Calculated properties

At the DFT-PBEsol level, the band of the O-H stretch of OH bonded to Hf (the highest in wavenumber of 3 such; one mode per cell) at the reacting site before the step Hf-O-H* + Hf(NMe2)4 → Hf-O-Hf(NMe2)3* + HNMe2 (earlier: HfCl4 binds at O-H and loses Cl as HCl, then H2O replaces the grafted group's Cl with OH, releasing HCl (three times)) on alpha-cristobalite SiO2 (101) surface carrying 4.9 × 10¹⁴ single silanols/cm² (1.6 nm² supercell) (remark: not checked against measurements; rough, from few k-points) shows an integrated IR absorption intensity per cell, summed over both in-plane polarisations of 76 km/mol.